[r²SCAN] BN (F-43m), As on B's site at the intrinsic stacking fault on (111), charge 0: Bader charge on As at the site closest to the fault plane = 1.57 e, d_min(As–X) at the site nearest the fault plane, X = any neighboring atom = 1.84 Å, net atomic charge of As from Bader analysis, far from the fault = 1.61 e, distance between As and its closest neighboring atom, far from the fault = 1.812 Å, V_rel (far from the fault) = 12.2 Å3
[HSE] PdBi (P21/c), r²SCAN meta-GGA geometry, axes labelled b, c, a from longest to shortest: mean Fermi velocity v_F = 8.15 ×10⁵ m/s
[r2SCAN ΔSCF on r2SCAN+rVV10 geometries] bare Cu(111), P atom (bonded to 3 H, and to Cu of the surface) of intact adsorbed PH3, coverage 1.14 per nm² (remark: its lab check passed, but had no case like this): BE(P 2p3/2) relative to the Fermi edge with single-line experimental calibration = 131.02 eV
[r²SCAN] amorphous 4:2:3 indium-gallium-zinc oxide, In atom (bonded to 4 O; to 5 O without the defect; 2.28 Å from the defect) at an O vacancy holding one H (charge -1; as H on metal; the missing O was bonded to 2 In and 2 Ga; nearest metals In at 1.5 Å, Zn at 1.7 Å, In at 2.3 Å, Ga at 2.8 Å and Ga at 3.7 Å) (remark: not checked against measurements; a learned potential made the glass; metals trap two of the electrons, and in HSE06 such forms are almost never as stable as charge +1; without the cell's charged background, about 0.2 eV higher per unit of positive charge; with the core hole its sign may differ): initial-state chemical shift of the In 1s binding energy from its mean in the defect-free film = 0.51 eV, In 1s binding energy shift in the initial-state approximation, relative to the same atom without the defect = 0.44 eV
[rev-vdW-DF2] dissociation of RuO(acac)* into Ru(acac)* and O* on Ru(0001), acac: acetylacetonate (remark: this method missed its lab check): activation energy from the adsorbed reactant = 0.53 eV
[optB88-vdW//rev-vdW-DF2] NH3 on Mo(110) with 12.5 preadsorbed NH per nm², surface cell area 1.12 nm² (remark: the same calculation in rev-vdW-DF2 missed its lab check on clean surfaces): ΔE_ads (negative for stable adsorption) = -0.57 eV, change in E_ads with respect to the pristine surface (positive = less strongly bound) = 0.54 eV
[rev-vdW-DF2] bare monoclinic WO3(001), ordered monolayer of the phosphonic acid C18H39O3P (R-PO(OH)2 → RPO3H* + H*, R = octadecyl, H* on a surface anion), 1.84 molecules per nm², 1 per cell (remark: this kind of calculation missed its lab check; such changes were mostly too negative; protons moved, so the layer isn't quite the equation's product): work function change upon coating (vacuum level shift, no band bending) = -1.12 eV
[scalar-relativistic ωB97M-V] Ba–La pair (neutral atoms, isolated), ΔE = E_pair − ΣE_atom, lowest electronic state identified (remark: not checked against measurements): pair interaction energy at an interatomic distance of 2.4 Å = 1.322 eV, pair interaction energy at an interatomic distance of 2.6 Å = 0.189 eV, pair interaction energy at an interatomic distance of 2.8 Å = -0.160 eV
[rev-vdW-DF2 on r2SCAN+rVV10 geometries] borophosphosilicate glass (BPSG) with 3 B and 2 P atoms per 14 Si atoms (Si28B6P4O75 cell), reaction P=O + H2O → P(OH)-OH of one molecule with one P=O bond, lowest obtained in a survey of bonds of the same type (remark: barely checked against measurements; the glass is a bond-switching model; probably about 0.2 eV too low, to judge by coupled cluster on molecules; a higher saddle may lie on the way): E_TS (vs. free gas + empty glass) = 0.49 eV
[r²SCAN] HfO2 (Pca21), Ti-on-Hf substitution complexed with a N-on-O substitution, ground-state structure at each charge state q (remark: not checked against measurements): transition level (+3/+1) above E_v = 1.10 eV, pressure coefficient of the (+3/+1) transition level relative to the valence band maximum = -7 meV/GPa, pressure coefficient of the (+3/+1) transition level relative to the conduction band, as depth below the CBM = 18 meV/GPa
[r2SCAN+rVV10] monoclinic (P21/c) ZrO2 with uncompensated vacancies on 1.56% of the O sites, stress-free, Zr32O63 cell (remark: not checked against measurements): shortest pseudocubic lattice parameter = 5.124 Å, intermediate edge length of the pseudocubic cell = 5.237 Å, maximum pseudocubic lattice parameter = 5.275 Å
[r2SCAN + T-matrix and Boltzmann transport] C (Fd-3m), Sc on C's site, charge +1, no free-carrier scattering, 1e20 defects/cm³ (remark: this method missed its lab check on dopants that give free carriers; rough, as its electronic state depends on the k-points): lattice thermal conductivity (LTC) at T = 200 K = 778 W m-1 K-1, lattice thermal conductivity (LTC) at T = 400 K = 406 W m-1 K-1, lattice thermal conductivity (LTC) at T = 600 K = 358 W m-1 K-1
[r²SCAN] amorphous Ga-Zn-O with Ga:Zn = 1:5, Ga atom (neighbours O at 1.87, 1.95 and 1.97 Å; H at 1.77 Å; nearest metal Zn at 2.71 Å; 1.63 Å from the defect) with the most spin in its sphere at an O vacancy holding one H (charge 0; as H on metal; the missing O was bonded to 1 Ga and 3 Zn; nearest metals Ga at 1.6 Å, Zn at 2.0 Å, Zn at 2.1 Å, Zn at 2.8 Å and Ga at 3.2 Å) (remark: not checked against measurements; a learned potential made the glass; this method's Ga and In couplings were 30 to 70% too small in two measured radicals; the isotropic part lacks core polarization; this form is never the stable one in HSE06): isotropic component of the ⁶⁹Ga hyperfine coupling tensor = 1190 MHz, smallest-magnitude principal value of the ⁶⁹Ga hyperfine tensor = 1136 MHz, ⁶⁹Ga hyperfine coupling A_yy (intermediate-magnitude principal value) = 1142 MHz, principal ⁶⁹Ga HFCC (largest in magnitude) = 1293 MHz
[r2SCAN molecular dynamics] initially bare Si(100), with buckled dimers (p(2×2)), after adding 10.2 Cl per nm², one impact of a neutral 25 eV Ar atom, incident along the normal, aimed at a point 0.1 Å from the highest atom, which is Cl, on a line that passes 0.10 Å from Cl 1.0 Å above the top and 1.68 Å from Si at the top, slab at 0 K, depths below the host's highest atom, negative above it (remark: one trajectory, not a mean): ΔE_pot at 86.1 fs = 13.07 eV, ΔE_pot at 127 fs = 17.00 eV, ΔE_pot at 211 fs = 16.63 eV, ΔE_pot at 295 fs = 14.30 eV, ΔE_pot at 337 fs = 12.58 eV, ΔE_pot at 421 fs = 12.57 eV
[HSE06 on r2SCAN geometries] a-InGaZnO4 cooled at a rate of 270 × 10¹² K/s, In atom (bonded to 5 O; 3.62 Å from the defect) at an O vacancy (charge +2; the missing O was bonded to 1 In, 1 Ga and 1 Zn; nearest metals Ga at 1.7 Å, Zn at 2.4 Å, In at 2.9 Å, Zn at 3.1 Å and In at 3.6 Å) (remark: such values missed their lab check, which had only other elements; a learned potential made the glass; the structure isn't a minimum in HSE06): ¹¹⁵In NMR quadrupolar coupling parameter C_Q = 361 MHz
[HSE] zinc-blende AlP (F-43m), N-on-P substitution: sole stable charge state = 0.00 e
[LDA] (La, Al) co-substituted perovskite SrTiO3 (1 La on Sr sites and 1 Al on Ti sites per 4 formula units), lowest-energy configuration found, (001) film under +3% biaxial strain, space group P1 (remark: not checked against measurements; for one orientation of the dopants): strain energy E_strain relative to the zero-stress cell = 112.0 meV per formula unit, average in-plane normal stress (positive in tension) = 9.0 GPa
[optB88-vdW//rev-vdW-DF2] reaction AlH2(EtCp)* → AlH2* + (EtCp)* on Al-terminated RuAl(100) (remark: the same calculation in rev-vdW-DF2 missed its lab check): activation energy from the adsorbed reactant = 0.77 eV, transition-state level on the energy profile, with the gas-phase reactant as zero = -1.89 eV
[r²SCAN] wurtzite GaN (P63mc), N-site vacancy complexed with an In-on-Ga substitution, net spin moment: 1 μB for charge +2, 0 μB for charge +1 (remark: one charge would lose its carrier to a band; from an extrapolated curve; such barriers missed their lab check, and real ones can be far lower): ΔE_b for e⁻ capture (Marcus), initial charge state +2 = 1.91 eV, hole capture barrier from Marcus theory (initial charge state +1) = 0.44 eV
[PBEsol ΔSCF on r2SCAN+rVV10 geometries] amorphous Si3N4 slab terminated by NH2 (4.3 nm⁻²) and NH (4.3 nm⁻²), Mo atom (in C6MoO6; bonded to 6 C) of reacted Mo(CO)6 (turned into C6H2MoNO6 (with NH2 from the slab, on Si)), adsorbate coverage of 0.86 per nm² (remark: its lab check passed, but had no case like this; one small patch, and a learned potential made the glass; the surface is metastable, as it has a lower form; its calibration, in a metal, may not carry over; other products may be lower; less sure for a transition metal in a compound): Mo 3d5/2 BE (vs. E_vac of the adsorbate-free surface, one-point calibration to experiment) = 232.00 eV
[HSE06 + transition-state theory with r2SCAN prefactors] an O vacancy holding two H in amorphous In-Ga-Zn oxide (In:Ga:Zn = 1:4:1), mean over sites (remark: a learned potential made the glass; not checked against measurements): common logarithm of the jump frequency in s⁻¹ for the lowest-barrier H migration step among metal cations, charge state 0, at 100 °C = 0.9, common logarithm of the jump frequency in s⁻¹ for the lowest-barrier H migration step among metal cations, charge state 0, at 250 °C = 4.4, common logarithm of the jump frequency in s⁻¹ for the lowest-barrier H migration step among metal cations, charge state 0, at 400 °C = 6.3
[r2SCAN with half a core hole] amorphous 1:1:4 indium-gallium-zinc oxide, mean spectrum of 8 random O atoms, melt-quench model no. 3, without defects, 1 eV smearing, energy calibration from the experimental ZnO peak position (remark: not checked against measurements; a learned potential made the glass): peak photoabsorption cross section in the single-peaked O K-edge spectrum = 1.26 Mb
[HSE06 on r2SCAN geometries] amorphous In-Zn-O with In:Zn = 1:3, H atom (neighbours Zn at 1.66 Å (which has 3 O), In at 1.94 Å (4 O); nearest O at 2.48 and 2.60 Å) at an O vacancy holding one H (charge -1; as H on metal; the missing O was bonded to 1 In and 3 Zn; nearest metals Zn at 1.9 Å, Zn at 2.0 Å, Zn at 2.1 Å, In at 2.1 Å and Zn at 3.0 Å) (remark: such values missed their lab check, which had only other elements; a learned potential made the glass; it may ionize in a larger cell; metals trap two of the electrons, and in HSE06 such forms are almost never as stable as charge +1): nuclear quadrupole coupling constant C_Q of ²H = 0.061 MHz, asymmetry parameter of the nuclear quadrupole interaction = 0.29
[r²SCAN] amorphous Ga-Zn oxide (Ga:Zn = 5:1), O atom (bonded to 2 Ga and 1 Zn; 1.90 Å from the defect) at interstitial H (charge +1; as a hydroxyl; nearest metals Ga at 2.3 Å, Ga at 2.4 Å, Ga at 2.5 Å, Ga at 2.5 Å and Ga at 3.1 Å) (remark: such values missed their lab check; a learned potential made the glass): ¹⁷O C_Q = -4.56 MHz, asymmetry parameter of the nuclear quadrupole interaction = 0.34